{"compound": "stannite CdAg2GeSe4 (100) surface", "system": "slab thickness = 5.9 Å", "method": "HSE", "theoretical Eg (direct) [eV]": 1.996}